{"compound": "Br2PdS6", "space_group": "P-1, #2", "system": "+1% [001] uniaxial strain, lateral dimensions fixed", "method": "SOGGA11-X", "theoretical energy band gap [eV]": 4.04}
{"compound": "Cd2HgS2Te", "space_group": "P3m1, #156", "system": "using the HgZn2S2Te cell parameters", "method": "r2SCAN meta-GGA", "theoretical energy band gap [eV]": 0.00}
{"compound": "BiCsSe2", "space_group": "R3m, #160", "method": "evGW0@PBEsol", "theoretical energy band gap [eV]": 1.72}
{"compound": "β-NTa2", "system": "+2.4% [1-100] uniaxial strain, lateral dimensions fixed", "method": "optPBE-vdW", "theoretical energy band gap [eV]": 0.00, "lab value": "unstrained NTa2 (phase not stated): band gap = 0 eV (metallic, no gap)"}
{"compound": "LaO4ScSr", "space_group": "I4mm, #107", "method": "GW (G0W0 from r²SCAN)", "theoretical energy band gap [eV]": 5.12}
{"compound": "AlCu3GaHf2Ni", "space_group": "P3m1, #156", "method": "OFR2", "theoretical energy band gap [eV]": 0.00}
{"compound": "TiCu3Al8", "space_group": "C222", "method": "r2SCAN meta-GGA", "theoretical energy band gap [eV]": 0.00}
{"compound": "GaAuTe2", "space_group": "R-3m", "system": "on the lattice of ScAuTe2", "method": "HISS", "theoretical energy band gap [eV]": 0.00}
{"compound": "ZrV2C", "space_group": "Cmcm", "system": "+1.2% biaxial strain in the (010) plane", "method": "v2-sregTM", "theoretical energy band gap [eV]": 0.00}
{"compound": "Hf2ZrTiO8", "space_group": "C2/m", "method": "evGW0@r²SCAN", "theoretical energy band gap [eV]": 4.70}
{"compound": "Cu2ZnSnS4", "space_group": "I-42m", "system": "+2.25% uniaxial strain along [110]", "method": "r2SCAN meta-GGA", "theoretical energy band gap [eV]": 0.29}
{"compound": "CaPb2S4Sr", "space_group": "P2/m, #10", "method": "evGW@r²SCAN", "theoretical energy band gap [eV]": 2.79}
{"compound": "Al2B2Mn", "space_group": "P4/mbm, #127", "method": "MGGAC", "theoretical energy band gap [eV]": 0.00}
{"compound": "AlCu3Ni", "space_group": "I4mm, #107", "system": "pressure: 7.5 GPa", "method": "vdW-DF-cx", "theoretical energy band gap [eV]": 0.00}
{"compound": "FeO6Sc3", "space_group": "Cmc2_1, #36", "system": "spin polarization neglected", "method": "r2SCAN meta-GGA", "theoretical energy band gap [eV]": 0.00}
{"compound": "InGa3P4", "space_group": "P3m1", "system": "-3% biaxial strain in the (10-10) plane, other dimensions held", "method": "HSEsol", "theoretical energy band gap [eV]": 1.48}